the gas-phase dissociative electron attachment e⁻ + BCl2(acac) → BCl(acac) + Cl⁻ (acac: acetylacetonato) was studied in ωB97M-V//ωB97X-D3(BJ) (remark: not checked against measurements), where its thermochemical threshold at 0 K equals -0.21 eV.